Calculated properties

strontium lanthanum carbide (SrLaC12) (P4/mmm, no. 123) / rev-vdW-DF2 / density of electronic states g(E) within roughly 0.4 eV on either side of the Fermi level 0.645 states/eV per atom